Simulation summary

the reaction RuO(chd)* → Ru(chd)* + O* on Ru(0001), chd: 1,3-cyclohexadiene; r2SCAN+rVV10//rev-vdW-DF2 (remark: this method puts whole depositions too far uphill); reaction energy (each species adsorbed separately): -0.20 eV
aqueous conversion of [GaF4(H2O)2]⁻ (octahedral, singlet) to [GaF4]⁻ (tetrahedral, singlet), balanced by liquid water; r2SCAN-D4/SMD//B3LYP-D4 with no outer waters (remark: not checked against measurements); standard Gibbs energy change at 25 °C: -10.1 kJ/mol